Simulation summary

With r2SCAN-D4//ωB97X-D3(BJ), we obtain for the gas-phase dissociative electron attachment e⁻ + B(O)Me → BO⁻ + CH3 (remark: not checked against measurements) a thermochemical onset at 0 K of 2.29 eV.

With B2GP-PLYP-D3(BJ)//ωB97X-D3(BJ), we obtain for the gas-phase electron-impact dissociative ionization RhH(CO)3 + e⁻ → H⁺ + Rh(CO)3 + 2e⁻ (remark: not checked against measurements) a thermochemical onset at 0 K of 16.54 eV.